First-principles data

crystal; system; method; nearest Ni neighbor distance of the Ti solute [Å]; nearest Al neighbor distance of the Ti solute [Å]; Hirshfeld magnetic moment of the Ti solute [μB]; V_Voronoi of the Ti solute [Å^3]
Ti in place of Ni at the Σ = 7 (321) symmetric tilt grain boundary (tilt axis [1̄11]) in CsCl-type NiAl; optimal segregation site, A = 0.92 nm² per solute atom; r²SCAN; 2.55; 2.57; 0.00; 14.6